First-principles data

HSE run on ZnInGaO4 (R3m), Zr on Ga's site finished: distance from the Zr atom to its nearest neighbour, O (charge +1) = 1.98 Å, displacement of the Zr atom from the lattice site (charge +1) = 0.02 Å
r²SCAN run on amorphous phase of In-Ga-Zn-O with 3:1:2 cation stoichiometry, O atom (bonded to 2 In, 1 Ga and 1 Zn at 1.87 to 2.57 Å), defect-free quenched configuration #7 (remark: such values missed their lab check; a learned potential made the glass; the sign means little, as η is near 1) finished: quadrupole coupling C_Q of ¹⁷O = -2.60 MHz, field-gradient asymmetry η = 0.97
rev-vdW-DF2//r²SCAN+rVV10 run on amorphous SiO2 surface bearing 4.1 OH groups per nm², tetrakis(dimethylamido)molybdenum adsorbed on a full inhibitor layer of acetic acid (bound by AcOH + OH* → C2H3O2* + H2O; 3.4 per nm²), slab cell with a surface area of 1.45 nm² (remark: not checked against measurements; one patch of a glass that a learned potential made; the slab has a lower form) finished: molecular adsorption energy (negative if bound) = -0.61 eV
HSE run on alpha-Al2O3, C on the Al site, relaxed off-site C configuration, +1 charge state finished: on-site force constant of C (softest direction) = 24.0 eV/Å², on-site force constant of C (intermediate direction) = 72.4 eV/Å², on-site force constant of C (stiffest direction) = 72.4 eV/Å²
r²SCAN run on an extra Cs atom in organosilicate glass (SiCOH) with CH2 as a quarter of its bridges, charge +1, mean over cells (remark: the glass is a bond-switching model) finished: Bader charge of Cs (at the transition state of migration) = 0.90 e, net spin moment (at the transition state of migration) = 0 μB, distance from Cs to its nearest atom (at the transition state of migration) = 2.71 Å, strain energy of the glass (at the transition state of migration) = 0.93 eV
DD-PBE0 on HSE06 geometries run on 4H-SiC (P63mc), B on C's site next to F on C's site, 4H polytype, charge +1, spin 1/2, on the quasi-cubic site of C and the quasi-cubic site of C, about C1 symmetry, nucleus: Si with 3 C at 1.89 to 1.90 Å and 1 B at 1.96 Å, 6.32 Å from the atom with the most spin (remark: this charge is never the stable one) finished: net spin on the atom (in its Voronoi cell) = 0.013 electrons
r²SCAN run on O vacancy near the interface of SiO2 on relaxed Si0.25Ge0.75(001), 0.1 Å into the Si0.25Ge0.75 from interface 1, total charge 0, reaction: Si-Si + H2 → Si-H + H-Si (remark: one path at one site in one model; the reactants have a lower arrangement; only H's modes are counted; not checked against measurements) finished: zero-point correction to the forward barrier (with hydrogen) = -0.074 eV, zero-point correction to the forward barrier (with deuterium) = -0.052 eV, zero-point correction to the reverse barrier (with hydrogen) = -0.123 eV, zero-point correction to the reverse barrier (with deuterium) = -0.087 eV, zero-point correction to the reaction energy (with hydrogen) = 0.049 eV, zero-point correction to the reaction energy (with deuterium) = 0.034 eV
ωB97M-V/SMD//B3LYP-D4 with no outer waters run on Mn(NH3)2(H2O)4²⁺ (aq), geometry: octahedral, multiplicity: 6 finished: HOMO energy = -9.191 eV, LUMO energy (may be a diffuse state) = 0.386 eV, continuum solvation energy = -848.8 kJ/mol, dipole moment (about the center of mass) = 2.61 D
r²SCAN+rVV10 run on otherwise adsorbate-free Si(001)-(2×1), reaction B(C2H5)2* → BC2H5* + H* + C2H4(g) (β-hydride elimination; the group's β H atom goes to a surface Si atom that is two bonds from its site) at the two atoms of one dimer (Si-B(C2H5)2 and Si-H), lateral cell area of 2.36 nm² (remark: the saddle covers only part of the step) finished: H-Si distance at the transition state (a bond that the reaction forms) = 1.67 Å, C-H distance at the transition state (a bond that the reaction breaks) = 1.74 Å, B-C distance at the transition state (a bond that the reaction breaks, shorter of two) = 1.57 Å, B-C distance at the transition state (a bond that the reaction breaks, longer of two) = 1.76 Å, lower bound on the transition state's imaginary frequency = 808 cm-1
rev-vdW-DF2 run on Ru(cyclo[CCHCHCHCH]) adsorbed on Ru(0001) precovered with 3.9 N per nm², lateral cell area: 1.02 nm² (remark: this method missed its lab check on clean surfaces; the layer rearranges into a higher form than its reference, and a lower one may exist; the search may have missed a lower arrangement of the layer; it binds differently on the clean surface) finished: change in adsorption energy from the clean surface (positive if weaker) = 0.71 eV
r²SCAN+rVV10//rev-vdW-DF2 run on surface reaction CH3NH2_ads → CH3_ads + NH2_ads over W(110) (remark: not checked against measurements) finished: reaction energy (each species adsorbed separately) = -1.47 eV
r²SCAN ΔSCF on r²SCAN+rVV10 geometries run on clean Co(0001), Cl atom (in Cl2MoO; bonded to Mo, and to Co of the surface) of the adsorbed product of the step MoO2Cl2 → MoOCl2* + O*, at a coverage of 1.19/nm² (remark: its lab check passed, but had no case like this; the product may have lower forms) finished: core-level Cl 2p3/2 binding energy (from the Fermi level, calibrated to one measured line) = 198.72 eV